compound & symmetry & functional & result \\
\hline
Cu2CoSnTe4 & C2, No. 5 & LDA & net magnetic moment 0.0 μB/atom \\
LiInNCl & R3m, No. 160 & HSE06@PBE & calculated smallest direct gap 2.002 eV \\
HfNb3N4 & Pm-3m, No. 221 & PBEsol & calculated band gap 0.0 eV \\
Ba2ScTaO6 & Pmm2, No. 25 & PBEsol & mean electron effective mass 0.47 m_e \\